When YCuAu4Ga2 (space group R-3m) is calculated with DFT-r2SCAN, the density of states at the Fermi level with spin-orbit coupling is 0.33 per eV per atom.

When V2CoPt (space group P4/mmm) is calculated with DFT-r2SCAN, the density of states at the Fermi level with spin-orbit coupling is 0.82 per eV per atom and the cohesive energy Ec including the spin-orbit interaction is 5.10 eV atom⁻¹.

When BaZnSbI (space group R-3m) is calculated with r²SCAN+rVV10, the density of states at the Fermi level with spin-orbit coupling is 0.01 per eV per atom.

We ran r²SCAN+rVV10 on USnS4 (space group C2/m) and found that its density of states at the Fermi level with spin-orbit coupling is 0.36 per eV per atom.

We ran DFT-r2SCAN on Ta4CoCu (space group P4/mcc) and found that its density of states at the Fermi level with spin-orbit coupling is 0.99 per eV per atom and its cohesive energy Ec including the spin-orbit interaction is 6.52 eV atom⁻¹.

When Ni7Sn (space group Fm-3m) is calculated with DFT-r2SCAN, the density of states at the Fermi level with spin-orbit coupling is 0.81 per eV per atom.

When EuPdTeO6 (space group P312) is calculated with DFT-r2SCAN, the density of states at the Fermi level with spin-orbit coupling is 0.45 per eV per atom.

We ran DFT-r2SCAN on LaAu8Bi3 (space group R3m) and found that its density of states at the Fermi level with spin-orbit coupling is 0.30 per eV per atom.

We ran DFT-r2SCAN on CuAgAu (space group C2/m) and found that its density of states at the Fermi level with spin-orbit coupling is 0.26 per eV per atom.

When CaY2AgAu2In3 (space group Amm2) is calculated with DFT-r2SCAN, the density of states at the Fermi level with spin-orbit coupling is 0.43 per eV per atom.

We ran DFT-r2SCAN on Ti3TaMn4 (space group Pmmm) and found that its density of states at the Fermi level with spin-orbit coupling is 0.66 per eV per atom and its cohesive energy Ec including the spin-orbit interaction is 4.42 eV atom⁻¹.

When Ca2NbPt4Ge3 (space group P-4m2) is calculated with DFT-r2SCAN, the density of states at the Fermi level with spin-orbit coupling is 0.64 per eV per atom.

We ran DFT-r2SCAN on La3NiRh2Sn3 (space group P-62m) and found that its density of states at the Fermi level with spin-orbit coupling is 0.51 per eV per atom.

When Np2C3 (space group I-43d) is calculated with DFT-r2SCAN, the density of states at the Fermi level with spin-orbit coupling is 0.47 per eV per atom.

When Y2UPuP4 (space group P2/m) is calculated with DFT-r2SCAN, the density of states at the Fermi level with spin-orbit coupling is 0.54 per eV per atom.

When TaRuGa (space group P-62m) is calculated with DFT-r2SCAN, the density of states at the Fermi level with spin-orbit coupling is 0.26 per eV per atom.

We ran r²SCAN+rVV10 on Ca2Sn2Bi (space group P4/mbm) and found that its density of states at the Fermi level with spin-orbit coupling is 0.24 per eV per atom.

We ran r²SCAN+U on CuNiAuO4 (space group Imma) and found that its density of states at the Fermi level with spin-orbit coupling is 0.33 per eV per atom.

We ran DFT-r2SCAN on CrNi14Pt (space group P4/mmm) and found that its density of states at the Fermi level with spin-orbit coupling is 1.20 per eV per atom and its cohesive energy Ec including the spin-orbit interaction is 4.53 eV atom⁻¹.

When Ti4Ni3Pt2 (space group C2/m) is calculated with DFT-r2SCAN, the density of states at the Fermi level with spin-orbit coupling is 0.90 per eV per atom and the cohesive energy Ec including the spin-orbit interaction is 5.34 eV atom⁻¹.

We ran DFT-r2SCAN on Ba3Au4Zn7 (space group C2/m) and found that its density of states at the Fermi level with spin-orbit coupling is 0.40 per eV per atom.

We ran r²SCAN+rVV10 on CoPt2Te6 (space group P-31m) and found that its density of states at the Fermi level with spin-orbit coupling is 0.21 per eV per atom.

When Y2ScTe (space group Amm2) is calculated with r²SCAN+rVV10, the density of states at the Fermi level with spin-orbit coupling is 0.42 per eV per atom.

We ran r²SCAN+U on Mg2NiIrO6 (space group P2_1/c) and found that its density of states at the Fermi level with spin-orbit coupling is 0.02 per eV per atom.